Calculated properties

CdZnTe2 (I-42d)
functional: the RPA on formation and cohesion (on PBEsol's orbitals)
RPA formation energy: -0.54 eV/atom
atomisation energy per atom within the random phase approximation (RPA): 2.12 eV/atom